Compound, Symmetry, System, Theory, Remark, Result
intermetallic Mn3CoNi4, I4/mmm, -, PBEsol+DMFT, -, largest persistent d-electron local moment in the paramagnet 3.046 μ_B; largest unscreened (instantaneous) d-shell local moment 3.341 μ_B
CoZrO3, R-3, -, PBEsol+DMFT, -, largest persistent d-electron local moment in the paramagnet 2.880 μ_B; largest unscreened (instantaneous) d-shell local moment 2.903 μ_B
CrVCl4I2, C2/m, -, PBEsol+DMFT, not the ground state, largest persistent d-electron local moment in the paramagnet 3.046 μ_B; largest unscreened (instantaneous) d-shell local moment 3.232 μ_B
cobalt nickel silicide (Co2NiSi2), R3m, -, PBEsol+DMFT, -, largest persistent d-electron local moment in the paramagnet 0.133 μ_B; largest unscreened (instantaneous) d-shell local moment 1.355 μ_B; mass enhancement factor 1.356
AuCu2GaS4, I-42m, "+2% biaxial strain in the (001) plane, other dimensions held", PBEsol+DMFT, -, largest persistent d-electron local moment in the paramagnet 0.018 μ_B; largest unscreened (instantaneous) d-shell local moment 0.410 μ_B; mass enhancement factor 1.006
CoNiW2P4, P-3m1, at 4.5 GPa, PBEsol+DMFT, -, largest persistent d-electron local moment in the paramagnet 0.064 μ_B; largest unscreened (instantaneous) d-shell local moment 1.300 μ_B; mass enhancement factor 1.109
pyrochlore Mo2Y2O7, -, uniaxial strain ∥ [001]: +0.8%, PBEsol+DMFT, -, largest persistent d-electron local moment in the paramagnet 1.685 μ_B; largest unscreened (instantaneous) d-shell local moment 2.153 μ_B; mass enhancement factor 4.282
intermetallic FeRhAl2, P4/mmm, -, PBEsol+DMFT, -, largest persistent d-electron local moment in the paramagnet 0.421 μ_B; largest unscreened (instantaneous) d-shell local moment 1.657 μ_B; mass enhancement factor 1.489
manganese chromium selenide (Mn2CrSe6), C2/m, -, PBEsol+DMFT, -, largest persistent d-electron local moment in the paramagnet 3.009 μ_B; largest unscreened (instantaneous) d-shell local moment 3.270 μ_B
intermetallic Pd5AuIn4, P4/mmm, (100) plane strained biaxially by +1%, PBEsol+DMFT, -, largest persistent d-electron local moment in the paramagnet 0.012 μ_B; largest unscreened (instantaneous) d-shell local moment 0.632 μ_B; mass enhancement factor 1.005
hafnium tin titanium sulfide (HfSn2TiS8), C2/m, -, PBEsol+DMFT, -, largest persistent d-electron local moment in the paramagnet 0.029 μ_B; largest unscreened (instantaneous) d-shell local moment 1.401 μ_B
chromium aluminum gallium boride (Cr6Al2GaB6), C2/m, -, PBEsol+DMFT, -, largest persistent d-electron local moment in the paramagnet 0.268 μ_B; largest unscreened (instantaneous) d-shell local moment 1.896 μ_B; mass enhancement factor 1.298
intermetallic Lu2NiIrAl4, Amm2, -, PBEsol+DMFT, -, largest persistent d-electron local moment in the paramagnet 0.039 μ_B; largest unscreened (instantaneous) d-shell local moment 0.980 μ_B; mass enhancement factor 1.025
Cr3BP, Cmcm, -, PBEsol+DMFT, -, largest persistent d-electron local moment in the paramagnet 0.473 μ_B; largest unscreened (instantaneous) d-shell local moment 1.972 μ_B; mass enhancement factor 1.467
intermetallic Hf2Co2Ag, P4/mbm, -, PBEsol+DMFT, -, largest persistent d-electron local moment in the paramagnet 0.166 μ_B; largest unscreened (instantaneous) d-shell local moment 1.413 μ_B; mass enhancement factor 1.206
RuCo4Ag3, Pmmm, -, PBEsol+DMFT, -, largest persistent d-electron local moment in the paramagnet 1.676 μ_B; largest unscreened (instantaneous) d-shell local moment 1.873 μ_B; mass enhancement factor 5.022
TaWTi2C4, C2/m, -, PBEsol+DMFT, -, largest persistent d-electron local moment in the paramagnet 0.043 μ_B; largest unscreened (instantaneous) d-shell local moment 1.507 μ_B; mass enhancement factor 1.029
CoSr2SbO6, I4/m, in the Sr2CoBiO6 lattice, PBEsol+DMFT, -, largest persistent d-electron local moment in the paramagnet 3.724 μ_B; largest unscreened (instantaneous) d-shell local moment 3.757 μ_B
calcium yttrium cobalt silicide (CaYCo2Si), Imm2, -, PBEsol+DMFT, -, largest persistent d-electron local moment in the paramagnet 0.205 μ_B; largest unscreened (instantaneous) d-shell local moment 1.373 μ_B; mass enhancement factor 1.295
intermetallic TiNiAl6, C2/m, "C2/m ordered phase, 50% dissimilar pairs", PBEsol+DMFT, -, largest persistent d-electron local moment in the paramagnet 0.121 μ_B; largest unscreened (instantaneous) d-shell local moment 1.659 μ_B; mass enhancement factor 1.114
intermetallic MnCo2In3, P4/mmm, -, PBEsol+DMFT, -, largest persistent d-electron local moment in the paramagnet 3.153 μ_B; largest unscreened (instantaneous) d-shell local moment 3.377 μ_B
intermetallic W2Ru, I4/mmm, -, PBEsol+DMFT, -, largest persistent d-electron local moment in the paramagnet 0.174 μ_B; largest unscreened (instantaneous) d-shell local moment 1.554 μ_B; mass enhancement factor 1.110
W2Ru7Co, P3m1, -, PBEsol+DMFT, -, largest persistent d-electron local moment in the paramagnet 0.419 μ_B; largest unscreened (instantaneous) d-shell local moment 1.584 μ_B; mass enhancement factor 1.287
titanium vanadium oxide (Ti3VO8), Immm, (100) plane strained biaxially by +0.75%, PBEsol+DMFT, -, largest persistent d-electron local moment in the paramagnet 0.967 μ_B; largest unscreened (instantaneous) d-shell local moment 1.541 μ_B